InGaZnO<sub>4</sub> (amorphous, low density, 4.75 g/cm³), O atom (neighbours Ga at 1.80 Å (which has 4 O), Ga at 1.84 Å (4 O), Zn at 2.03 Å (4 O)), defect-free quenched configuration #6
functional: HSE06 ΔSCF on r2SCAN geometries
remark: not checked against measurements; a learned potential made the glass
core-level O 1s binding-energy shift (relative to its element's mean in the defect-free film): 0.14 eV